Formula	Space group	System	Functional	Remark	Result
α-Al<sub>2</sub>O<sub>3</sub>	R-3c, #167	Al-site Zr, charge 0, spin 1/2, about C1 symmetry, nucleus: Al with 6 O at 1.84 to 1.97 Å, 3.57 Å from the atom with the most spin	PBEsol on HSE06 geometries	the isotropic part lacks core polarization	isotropic ²⁷Al HFCC 5.71 MHz; ²⁷Al dipolar hyperfine coupling b (A<sub>∥</sub> = a<sub>iso</sub> + 2b) 0.57 MHz
La<sub>2</sub>Si<sub>2</sub>O<sub>7</sub> (amorphous)	-	reaction Si-O + H2O → Si-OH + H-O of one molecule with one Si-O bond, arithmetic mean across 3 typical bonds	PBE0-D3(BJ) on r2SCAN+rVV10 geometries	barely checked against measurements; a learned potential made the glass; probably about 0.2 eV too low, to judge by coupled cluster on molecules; the search is unsure in glasses with a metal; at some sites the attacked bond doesn't fully break; a higher saddle may lie on the way; at some sites a higher saddle may lie on the way	transition-state energy relative to the gas-phase molecule and pristine glass 1.21 eV
gas-phase dissociative ionization e⁻ + GaMe(tBu) → Ga(tBu) + CH3⁺ + 2 e⁻	-	-	r2SCAN-D4//ωB97X-D3(BJ)	not checked against measurements	thermodynamic threshold (T = 0 K) 11.66 eV
substrate-free Hf<sub>0.5</sub>Zr<sub>0.5</sub>O<sub>2</sub> film with a thickness of 8 cation layers, cut parallel to the (011) plane of the polar Pca21 crystal	-	polar along c, Hf and Zr ordered in alternate layers, after adsorption of 3 NH<sub>3</sub> on each face of the 37 Å² cell	r2SCAN+rVV10	not checked against measurements; some molecules are loosely bound and turn easily; sensitive to the arrangement of H	ΔE<sub>vac</sub> (P+ surface minus P− surface) -0.93 eV